Calculated properties

* gas-phase reaction AlH3(NCMe) → AlH3 + MeCN, NCMe: acetonitrile: a collision-limit estimate on ωB97M-V//PBE0-D3(BJ) (remark: not checked against measurements) upper bound on log10(k∞/s⁻¹) at 200 °C 7.3, upper bound on log10(k∞/s⁻¹) at 300 °C 8.9, upper bound on log10(k∞/s⁻¹) at 400 °C 10.1
* CoCp2 adsorbed on hydroxylated monoclinic HfO2(-111), with 2.3 terminal OH, 2.3 bridging OH and 2.3 H2O per nm², molecular adsorbate, areal density 0.76 nm⁻²: r2SCAN+rVV10 slab deformation energy 0.14 eV, ΔE_def of the adsorbate 0.07 eV, adsorbate-surface interaction energy E_int at the adsorbed geometry -1.05 eV, ΔE_c,nl on adsorption (nonlocal dispersion term) -0.48 eV
* Si2N2O (amorphous), reaction Si-O + NH3 → Si-NH2 + H-O of one molecule with one Si-O bond, one representative site, d(Si–O) = 1.61 Å, ∠Si–O–Si = 122°, attacked Si bound to 3 O + 1 N, leaving O to 2 Si: PBE0-D3(BJ) on r2SCAN+rVV10 geometries (remark: the same calculation in r2SCAN+rVV10 missed its lab check on reaction energies; a learned potential made the glass; other bonds change too; the attacked bond doesn't fully break) reaction energy relative to the gas-phase molecule and the pristine glass (negative = exothermic) 1.81 eV
* InP, Re dopant on an In site (Re_In), charge state 0, 1×10²⁰ defects per cm³: r2SCAN + T-matrix and Boltzmann transport (remark: this method missed its lab check) relative reduction in κ_ph (300 K) 47 %, defect-induced thermal resistivity at 300 K 14 m K/kW
* gaseous FeBr⁻, quintet, anion of: iron monobromide: ωB97X-D3(BJ) charge on the Fe atom from Hirshfeld population analysis (HPA) -0.51 e, charge on the Br atom from Hirshfeld population analysis (HPA) -0.49 e, Hirshfeld atomic spin population of iron 3.90, Hirshfeld atomic spin population of bromine 0.10
* reaction Cu(P(CH3)3)(Cp)* → Cu(cyclo[CCHCHCHCH])(P(CH3)3)* + H* on Al-terminated θ-CuAl2(001): harmonic transition-state theory on optB88-vdW//rev-vdW-DF2 (remark: the same calculation in rev-vdW-DF2 missed its lab check on barriers) log₁₀ of the forward rate constant k_f (s⁻¹) at 200 °C 3.2, log₁₀ of the forward rate constant k_f (s⁻¹) at 300 °C 4.9, log₁₀ of the forward rate constant k_f (s⁻¹) at 400 °C 6.2, log10 of the reverse reaction rate per site in s⁻¹ at unit coverages and 300 °C 2.8, log₁₀ of the surface reaction probability per collision from the gas phase at 300 °C 0.0
* Ru(CO)2 adsorbed on Ru/Si-terminated CsCl-type RuSi(110): rev-vdW-DF2 nearest-neighbour Ru_ads–Si_surf distance 2.32 Å, nearest-neighbour distance from adsorbate Ru to surface Ru 2.80 Å, nearest-neighbour C_ads–Ru_surf distance 1.93 Å, longest intra-adsorbate Ru-C bond length 2.17 Å, longest intra-adsorbate C-O bond length 1.18 Å
* RuCpEt(CO)2 adsorbed on bare β-Mo2N(001), coverage 0.69 per nm², intact: r2SCAN+rVV10 (remark: this method missed its lab check; partly dissociated, with a bond stretched by over 18%; the surface is metastable, as it has a lower form) adsorption energy, negative when adsorption is favourable -3.47 eV
* Si0.5Ge0.5(100)(2×1) surface with one hydrogen atom bonded to each end of every dimer, C atom (in C5H3F6O2; bonded to 3 F and C; one of 2 alike) of reacted hexafluoroacetylacetone (enol) (turned into C5H3F6O2 (with H from the slab, on Si)), surface coverage 0.82 nm⁻²: PBEsol ΔSCF on r2SCAN+rVV10 geometries (remark: its lab check passed, but had no case like this; one random arrangement of the alloy; other products may be lower) C 1s binding energy (referenced to the vacuum level of the adsorbate-free surface, calibrated to one measured line) 296.79 eV
* orthorhombic TaPd2 (space group Immm), r2SCAN-relaxed structure, a < b < c: LAK + Boltzmann transport with a constant mean free path (remark: the same calculation in r2SCAN missed its lab check; the mean Hall coefficient's sign depends on the scattering that is assumed; so anisotropic that a polycrystal's value can lie far from the mean) weak-field ordinary Hall coefficient at 295 K with the magnetic field along the a axis -0.399 ×10⁻¹⁰ m³/C, ordinary R_H at 295 K (H ∥ b, low-field limit, negative if electron-like) -2.00 ×10⁻¹⁰ m³/C, weak-field ordinary Hall constant at 295 K for a c-axis field (positive if hole-like) 0.390 ×10⁻¹⁰ m³/C, directionally averaged low-field Hall coefficient R_0 at T = 295 K -0.672 ×10⁻¹⁰ m³/C
* BF3 on bare NiSi(010), Miller indices referred to the Pnma cell with b as the short axis, coverage 0.89 per nm², reacted: split into BF2 (on Si) and F (on Si), 1 B-F bond opened: vdW-DF2 (remark: not checked against measurements; the thin slab distorts; the surface is metastable, as it has a lower form; other products may be lower) reactive adsorption energy relative to the gas-phase molecule (negative = exothermic) -0.74 eV
* tetragonal rutile SnO2, Au dopant on a Sn site (Au_Sn), [defect] = 1×10²⁰ cm⁻³, q = +1, ignoring scattering from mobile carriers: HSE06 (partly with r2SCAN force constants) + T-matrix and Boltzmann transport (remark: the same calculation in r2SCAN missed its lab check on dopants that give free carriers; the defect's scattering is probably a little low) average phonon-defect scattering rate at 1.5 THz 0.69 ns⁻¹, average phonon-defect scattering rate at 2 THz 2.2 ns⁻¹, average phonon-defect scattering rate at 3 THz 13 ns⁻¹, average phonon-defect scattering rate at 4 THz 41 ns⁻¹, average phonon-defect scattering rate at 6 THz 51 ns⁻¹, average phonon-defect scattering rate at 8 THz 73 ns⁻¹
* tetragonal YNi2Ge2 (space group I4/mmm): DFT-PBEsol (remark: not checked against measurements) total Fermi surface area, summed over both spins 28.1 Å⁻², mean Fermi velocity v_F 5.21 ×10⁵ m/s, density of states at the Fermi level 0.646 states/(eV atom)
* clean W(110), tetrakis(ethylmethylamido)hafnium adsorbed on a full inhibitor layer of pyridine (bound by pyridine → C5H4N* + ½ H2; 4.7 per nm²), 1.48 nm² surface unit cell: rev-vdW-DF2//r2SCAN+rVV10 (remark: not checked against measurements) E_ads of the molecule (negative = bound) -0.62 eV
* La,Ga-codoped polar orthorhombic (Pca2_1) ZrO2 with La on 6.25% and Ga on 6.25% of the cation sites and compensating vacancies on 3.12% of the O sites, unstressed, one Zr28La2Ga2O62 special quasi-random structure, single-domain, long axis labelled 1, positive 3 along the polarization relative to the fluorite parent phase: r2SCAN+rVV10 (remark: not checked against measurements; the polar phase is strongly distorted) piezoelectric stress coefficient e33 -0.93 C/m², piezoelectric stress coefficient e31 1.24 C/m², piezoelectric stress coefficient e32 -2.90 C/m², piezoelectric stress coefficient e15 0.00 C/m², piezoelectric stress coefficient e24 0.92 C/m²
* bcc-Ta(110)/hcp-Ru(0001) interface, intermixed interface with ~50% of atoms randomly swapped between its two planes, lowest-energy of 3 small models, bottom crystal first, 9:11 matched surface cells, up to 0.1% strain, close-packed rows mutually rotated by 5°: DFT-PBEsol (remark: the same calculation in r2SCAN missed its lab check; the mixing is imposed, and needn't be stable) work of adhesion W_ad of the Ta (lower)/Ru (upper) interface, including the energy of unmixing 5.91 J/m2